Computed values

| formula | symmetry | method | cell volume per atom [Å3/atom] |
|---|---|---|---|
| SrMgAgIn2 | Imm2 | DFT (r2SCAN) | 26 |